- h-BN (P6$_{3}$/mmc), vacant boron site, at the measured lattice, charge -1, spin 1, about D3h symmetry, nucleus: B with 3 N at 1.44 to 1.45 Å, 3.77 Å from the atom with the most spin, mean of 6 alike: HSE06 ¹¹B quadrupolar coupling constant C$_{Q}$ 3.70 MHz, asymmetry parameter of the electric-field-gradient (EFG) tensor 0.07, net unpaired spin inside the atomic Voronoi polyhedron 0.004 electrons, local s-channel spin population (PAW-sphere projection) 0.001 electrons, N$_{p}$↑ − N$_{p}$↓ in the atom's PAW sphere 0.002 electrons